When MnInMgCl6 (P312, #149) is calculated with r²SCAN, the formation energy is -1.6 eV/atom. We ran GGA-PBEsol on SnCuLiMgSTe3 (P1, #1) and found that its E_onset (α = 10 μm⁻¹) is 1.288 eV, its 589 nm reflectivity is 25.80 %, its refractive index at a wavelength of 589 nm is 2.834, its imaginary part of the refractive index at 589 nm is 0.759, its refractive index at a wavelength of 193 nm is 1.537 and its imaginary part of the refractive index at 193 nm is 2.080. We ran r²SCAN on CrTi2N (R3m, #160) and found that its volumetric mass density is 5.159 g/cm^3, its average distance from each atom to its closest neighbor is 2.264 Å, its a-axis length is 2.958 Å, its cell length c is 20.61 Å and its Cr-site bond length averaged over the 12 nearest neighbours is 2.888 Å. We ran GGA-PBEsol on VW2O6 (P4_2/mnm, #136) and found that its magnetic moment is 0.2 μ_B/atom. When ordered Hf0.5Zr0.5N (P-6m2, #187) (initially P-6m2) is calculated with PET-MAD-S 1.6 (machine-learned potential), the volume is 12 Å^3/atom. We ran rev-vdW-DF2 on ordered MgYRh2Sn0.5Si1.5 (P1, #1) and found that its average DOS within approximately ±0.4 eV of the Fermi level is 0.467 states/eV per atom. When Cs2Hg2Te3 (C2/m) is calculated with GGA-PBEsol, the formation energy is -0.6 eV/atom. We ran GGA-PBEsol on BiY4Sb3 (Cmmm, #65) (external pressure of 4 GPa) and found that its volume is 27 Å^3/atom. When Pb4HgSeTe4 (I4/mmm) is calculated with SCAN, the formation energy is -0.3 eV/atom. When RuNb5 (P4/mmm, #123) ((001) in-plane biaxial strain of -2%) is calculated with r²SCAN, the a-axis length is 3.174 Å, the cell length c is 9.998 Å, the volumetric mass density is 9.323 g/cm^3, the average distance from each atom to its closest neighbor is 2.782 Å, the minimum first-shell coordination distance d_min of Ru is 2.754 Å and the first-shell Ru bond distance (max.) is 2.754 Å. We ran WC on Zr2PtNiSi2 (R3m) and found that its average electron effective mass is 1.43 m_e. When Mn2TaB (Cmcm, #63) is calculated with r²SCAN, the average DOS within approximately ±0.4 eV of the Fermi level is 0.699 states/eV per atom, the modulus of rigidity (Hill average) is 191.3 GPa, the E_VRH is 472.8 GPa, the ν_VRH is 0.235, the longitudinal sound velocity v_l (polycrystalline) is 6.925 km/s and the v_t (polycrystal) is 4.074 km/s. When BaCaTi2O6 (Amm2) (+1.5% biaxial strain in the (010) plane) is calculated with GGA-PBEsol, the average electron effective mass is 0.74 m_e. We ran HSE on sodium tantalum oxide (Pm-3m, #221) (in the NaUO3 lattice) (remark: doubtful) and found that its m_h* (harmonic average over directions) is 1.691 m_e. We ran GGA-PBEsol on MgBi2O4 (C2/m) (at 1.5 GPa) and found that its volume is 14 Å^3/atom. We ran r²SCAN on AgCu (Pmma, #51) and found that its formation energy is 0.1 eV/atom.